formula  space group  functional  remark  CsSe₃–RbSe₃ mixing energy (P-1 endmembers as reference) [meV/atom]
CsRb3Se12  P1  MS-B86bl  doubtful: it includes the strain energy of another functional's geometry  1.463